Simulation summary

When Ba2GeO4 [Pnma] is calculated with r2SCAN0, the computed minimum direct band gap is 7.23 eV, the calculated density is 5.84 g/cm^3 and the decomposition energy (negative if stable) is -63 meV per atom. Measurements on Ba2GeO4 (orthorhombic, Pnma) find a density of 5.71 g/cm³.